Simulation summary

At the LDA on r2SCAN+rVV10 geometries level, a free-standing HfO₂ slab (parent phase: monoclinic P21/c, orientation: (111), cation layers: 5) (each face with 2 O exchanged for NH per 49 Å²) (remark: not checked against measurements; sensitive to the arrangement of H) shows a vacuum-level difference ΔE_vac between the two sides (absolute value) of 0.00 eV.
According to LDA on r2SCAN+rVV10 geometries, a freestanding (101)-oriented tetragonal Hf₀.₅Zr₀.₅O₂ (P42/nmc) thin film with a thickness of 6 cation layers (2 H₂O adsorbed on each side of the slab per 45 Å² cell, Hf and Zr on alternating planes, indexed to a 3.6 × 3.6 × 5.2 Å bulk cell) (remark: not checked against measurements; sensitive to the arrangement of H) has a vacuum-level difference ΔE_vac between the two sides (absolute value) of 0.15 eV.
According to PBEsol on r2SCAN+rVV10 geometries, a free-standing ZrO₂ slab (parent phase: monoclinic P21/c, orientation: (-111), cation layers: 5) (NH₃ adsorbed on both faces, 1 per 44 Å² on each) (remark: not checked against measurements; sensitive to the arrangement of H) has a vacuum-level difference ΔE_vac between the two sides (absolute value) of 0.00 eV.